formula  space group  theory  r2SCAN band gap with spin-orbit coupling [eV]
Ra$_2$CaTe$_3$  P$\bar{3}$m1  r2SCAN + spin-orbit coupling  1.75
YPSe$_3$S  P$\bar{1}$  r2SCAN + spin-orbit coupling  1.62
B$_3$AsO$_6$  C2/c  r2SCAN + spin-orbit coupling  4.58
Zr$_2$(AsO$_4$)$_2$(SO$_4$)  Cc  r2SCAN + spin-orbit coupling  5.23
Bi$_6$SiTe$_{10}$  R$\bar{3}$m  r2SCAN + spin-orbit coupling  0.00
K$_2$NaBrF$_2$  P4/mmm  r2SCAN + spin-orbit coupling  5.35
K2Pt(CN)4Cl2  P21/c  r2SCAN + spin-orbit coupling  2.85
ordered Mg$_{0.75}$Hg$_{0.25}$O  Pmn2$_1$  r2SCAN + spin-orbit coupling  1.63
KYTiO$_4$  Pbcm  r2SCAN + spin-orbit coupling  2.85
KPbBiBr6  P-31c  r2SCAN + spin-orbit coupling  2.48
C$_8$H$_8$ClN$_3$O$_5$Ru  P$\bar{1}$  r2SCAN + spin-orbit coupling  2.56
SnSi$_2$Te$_6$  C2/c  r2SCAN + spin-orbit coupling  0.29
CsNaPtCl$_6$  P312  r2SCAN + spin-orbit coupling  2.38
C$_{12}$H$_8$Cl$_2$N$_2$O$_2$Os  Pc  r2SCAN + spin-orbit coupling  2.09
TlAgTeBr$_6$  P312  r2SCAN + spin-orbit coupling  1.39
PbCdGeO$_5$  C2/c  r2SCAN + spin-orbit coupling  1.33
C12H18MoS6  P-1  r2SCAN + spin-orbit coupling  1.16
LiCuGa$_2$S$_4$  I$\bar{4}$  r2SCAN + spin-orbit coupling  2.05
Ge$_3$Te$_2$Se  P$\bar{3}$m1  r2SCAN + spin-orbit coupling  0.00
MgGa$_2$S$_4$  I$\bar{4}$  r2SCAN + spin-orbit coupling  3.35
C$_7$H$_6$ClN$_5$  P2$_1$/c  r2SCAN + spin-orbit coupling  3.79
BaPdMoO6  P312  r2SCAN + spin-orbit coupling  1.62
CsRbZrF$_6$  P$\bar{3}$1c  r2SCAN + spin-orbit coupling  7.52
CdSnF$_6$  R$\bar{3}$  r2SCAN + spin-orbit coupling  4.88
CsCu$_2$Br$_2$Cl  Cmcm  r2SCAN + spin-orbit coupling  1.99
C$_9$H$_{20}$Cl$_4$N$_4$O$_2$Si  P2$_1$  r2SCAN + spin-orbit coupling  3.95
Rb$_2$YbI$_4$  I4/mmm  r2SCAN + spin-orbit coupling  0.47
ordered Rb$_{0.5}$K$_{0.5}$Br  P4/mmm  r2SCAN + spin-orbit coupling  4.85
LiInRh$_4$O$_8$  F$\bar{4}$3m  r2SCAN + spin-orbit coupling  0.94
BaZn$_2$H$_6$  C2/m  r2SCAN + spin-orbit coupling  2.56
Rb2NaSbCl6  Fm-3m  r2SCAN + spin-orbit coupling  3.29
NaTi2(AsO4)3  R-3c  r2SCAN + spin-orbit coupling  3.00